{"formula": "amorphous HfO2 surface at a coverage of 6.7 OH per nm²", "case": "C atom (bonded to 3 H and Si) of intact adsorbed SiMeCl3, coverage 0.84 per nm²", "xc": "r2SCAN on r2SCAN+rVV10 geometries", "remark": "one small patch, and a learned potential made the glass; at best metastable, as a reacted form is lower; a bond of the surface opens", "net Bader charge of the carbon atom in the ground state [e]": -0.72, "Q_Bader of C (final state, incl. core-hole charge) [e]": -1.42, "extra electrons in the adsorbate's Bader volumes with the core hole relative to the ground state (overestimate of charge transfer)": 0.12}